Simulation summary

Crystal & System & Functional & Remark & Effective U for charge state +1 [eV] \\
\hline
a C vacancy near the interface of SiO2 on 4H-SiC(11-20) & 0.7 Å into the 4H-SiC from interface 1, at a site bonded to 4 Si & TASK & one site in one model; the defect moves or rebonds away from this site; includes a wider rearrangement of the stack; not converged with the cell's size; the same calculation in HSE06 missed its lab check & -0.60 \\